First-principles data

Formula; Space group; Case; Method; Remark; Result
Hf3S2SeTe3; P31m; -; HSE06+D3(BJ); -; calculated minimum direct energy gap 1.227 eV
FrCsTeCl6; F-43m; -; PET-MAD-S 1.6 (machine-learned potential); -; "VRH shear modulus G 7.47 GPa; aggregate Young's modulus Y (VRH) 19.28 GPa; frequency of the highest optical mode at Γ in the computed cell 280.0 cm-1; enthalpy of mixing ΔH_mix from the Fm-3m end members Fr2TeCl6 and Cs2TeCl6 -5.650 meV per atom; Poisson's ratio from the Hill-averaged bulk and shear moduli 0.290; longitudinal wave speed c_L in a polycrystal 2.500 km s⁻¹"
NiCrMg6O8; P4/mmm; neutral O vacancy (next to 4 Mg and 2 Ni), 32-atom supercell; HISS; -; "cell spin magnetic moment 10.01 μ_B; maximum site-projected spin moment 3.073 μ_B"
AgNi4Nb; F-43m; -; DFT (PBEsol); -; "density of states within about 0.4 eV of the Fermi energy 0.747 states/eV per atom; VRH shear modulus G 103.4 GPa; aggregate Young's modulus Y (VRH) 268.4 GPa; C11 335.0 GPa; C12 164.2 GPa; C44 117.5 GPa"
Al2Ag6La; P4/mmm; -; DFT (r2SCAN); -; "lattice parameter a 4.548 Å; unit-cell parameter c 8.584 Å"
Ir5Co7; Pmm2; neutral Ir vacancy (site 1 of 5), 48-atom cell, Ir-rich; SevenNet-l3i5 (machine-learned potential); -; energy of formation 1.63 eV
Co7RuSi8; R3; neutral Co vacancy (site 2 of 3), 32-atom cell, μ_i = μ_i(pure element); AM05; doubtful: it includes the strain energy of another functional's geometry; energy of formation 1.77 eV
TiZrSe2Te2; P3m1; S-on-Te substitution (next to 3 Ti), site fraction 1/8; r2SCAN-L; -; density of states within about 0.4 eV of the Fermi energy 0.390 states/eV per atom
Cr3Mo4; Cmmm; Pb-on-Mo substitution (14-fold site), site fraction 1/16; PET-OMat-S (machine-learned potential); -; substitution energy 2.32 eV
PbCd3SSe3; Pmm2; Cu substituting for Pb, 1 in 4; DFT (r2SCAN); -; substitution energy 0.61 eV
MoCrCaO6; Cm; -; DFT (r2SCAN); -; "Cr–neighbour distance averaged over the 5 closest atoms 1.858 Å; Mo–neighbour distance averaged over the 5 closest atoms 1.884 Å"
ZnCdMgS3; P63mc; (10-10) face, film 10.3 angstroms in thickness; DFT (r2SCAN); -; conduction band minimum below the vacuum level 4.05 eV
titanium disilicide (TiSi2); P3212; Zn-on-Si substitution, site fraction 1/18; SOGGA; -; substitution energy 1.73 eV
NiCoRu; C2/m; (100) face, film 5.2 angstroms in thickness; DFT (PBEsol); -; E_surf 2.78 J/m^2
Ba3Ge4; Immm; (010) face, film 12.4 angstroms in thickness; HISS; -; density of states within about 0.2 eV of the Fermi energy 0.350 states/eV per atom
As9Se2S4; P-1; -; MS-B86bl; doubtful: it includes the strain energy of another functional's geometry; enthalpy of mixing ΔH_mix from the R-3m end members As3Se2 and As3S2 -0.055 meV per atom